DFT results

F diffusion along the coincidence interface of Rh(111) with N-terminated TiN(111), matched at 16:13 surface cells, rotated by 13.9°, TiN strained by -0.4% and -0.4% by RPBE (remark: the same calculation in r2SCAN missed its lab check; an idealized interface) -> migration energy of the F–vacancy pair on Rh sites along [-101] 1.66 eV, migration energy of the F–vacancy pair on Rh sites along [1-21] 1.66 eV
zinc-blende SZn (space group F-43m), Au at an interstitial site (Au(i)), under the most favourable growth conditions for the dopant, Δμ_Au = 0 eV relative to the elemental phase by r2SCAN with HSE06 band edges (remark: a lower state may be missing; not checked against measurements) -> defect formation energy at the valence band maximum (q = +1) 0.93 eV, defect formation energy at the valence band maximum (q = -1) 6.87 eV, E_form (EF at midgap) 2.61 eV
pristine W(110), C atom (bonded to H, 2 C and Ru, and to W of the surface) of intact adsorbed (2,4-dimethylpentadienyl)(ethylcyclopentadienyl)ruthenium, adsorbate coverage of 0.88 per nm² by r2SCAN on r2SCAN+rVV10 geometries (remark: partly dissociated, with a bond stretched by over 18%) -> ground-state Bader charge of C -0.35 e, atoms-in-molecules (AIM) charge on C with the core vacancy present and its charge counted -1.26 e, gain in QTAIM electron population of the adsorbate due to the core hole (exaggerates the charge transfer) 0.75
In-Ga-Zn oxide (amorphous, 2:1:2 metal atomic ratio), O atom (bonded to 2 In and 1 Zn; 2.96 Å from the defect) at an O vacancy (charge +2; the missing O was bonded to 3 In and 1 Zn; nearest metals Zn at 2.0 Å, In at 2.2 Å, In at 2.6 Å, Zn at 2.8 Å and In at 3.2 Å) by LAK on r2SCAN geometries (remark: such values missed their lab check; a learned potential made the glass) -> ¹⁷O quadrupolar coupling constant C_Q 3.50 MHz